Simulation summary

cubic TiCrNiAl (F-43m, No. 216) (+1.2% strain applied along the [001] axis) was studied in AM05+SOC, where its magnetic moment equals 0.42 μ_B/atom.